| formula | case | theory | remark | Ga 2p core-level shift (CLS) from the mean Ga binding energy in the pristine film [eV] |
|---|---|---|---|---|
| amorphous InGaZnO4 (cooled at 270 K/ps) | Ga atom (neighbours O at 1.88, 1.88, 1.93, 1.99 and 2.02 Å; nearest metal Ga at 2.86 Å), defect-free, quenched sample 4 | HSE06 ΔSCF on r2SCAN geometries | not checked against measurements; a learned potential made the glass | 0.25 |